the reaction MoO2I2(g) + H2(g) → Mo(s) + O2(g) + 2 HI(g) by optB88-vdW//rev-vdW-DF2 (remark: this method missed its lab check, putting depositions too far uphill) -> ΔEel for the reaction 5.68 eV, Gibbs free energy of reaction at 200 °C and 1 bar partial pressure of each gas 4.97 eV, Gibbs free energy of reaction at 300 °C and 1 bar partial pressure of each gas 4.83 eV, Gibbs free energy of reaction at 400 °C and 1 bar partial pressure of each gas 4.70 eV
the reaction MoH2Cp2(g) + 5 SiH2Cl2(g) → MoSi2(s) + 3 SiCl2(g) + 5 C2H2(g) + 4 H2(g) + 4 HCl(g) by r2SCAN+rVV10//rev-vdW-DF2 (remark: this method missed its lab check, putting depositions too far uphill) -> ΔEel for the reaction 18.11 eV, Gibbs free energy of reaction at 200 °C and 1 bar partial pressure of each gas 10.33 eV, Gibbs free energy of reaction at 300 °C and 1 bar partial pressure of each gas 8.88 eV, Gibbs free energy of reaction at 400 °C and 1 bar partial pressure of each gas 7.42 eV